Calculated properties

When a defect pair of Mg incorporated on the B sublattice and N on the B site in h-boron nitride (space group P6_3/mmc) (at the measured lattice, charge 0, spin 1/2, about C1 symmetry, nucleus: N with 3 N at 1.31 to 1.41 Å, part of the defect and with the most spin) is calculated with DFT-HSE06, the isotropic part of the nitrogen-14 hyperfine tensor is 45.5 MHz, the axial part b of the ¹⁴N hyperfine interaction (A∥ = a_iso + 2b) is 29.6 MHz, the C_Q(¹⁴N) is -5.57 MHz, the η_EFG is 0.28, the Voronoi atomic spin population ρ is 0.433 electrons and the s-orbital spin population in the atom's PAW sphere is 0.021 electrons.
We ran DFT-HSE06 on a defect pair of Be incorporated on the Al sublattice and Zn incorporated on the Al sublattice in 2H-aluminum nitride (charge +1, spin 3/2, about Cs symmetry, nucleus: N with 1 Be at 1.77 Å, 2 Al at 1.92 Å and 1 Zn at 2.17 Å, 3.11 Å from the atom with the most spin) (remark: a lower, rearranged state exists; a state with opposed spins is lower; the ground state is unsure) and found that its isotropic part of the nitrogen-14 hyperfine tensor is 5.59 MHz, its axial part b of the ¹⁴N hyperfine interaction (A∥ = a_iso + 2b) is 9.72 MHz, its C_Q(¹⁴N) is 5.66 MHz, its η_EFG is 0.14, its Voronoi atomic spin population ρ is 0.649 electrons and its s-orbital spin population in the atom's PAW sphere is 0.014 electrons.